Simulation summary

According to r²SCAN+D3(BJ), hexagonal SnSTe (space group No. 186) (under uniaxial strain of +2% in the [1-100] direction) has an average volume per atom of 27.3 A^3/atom.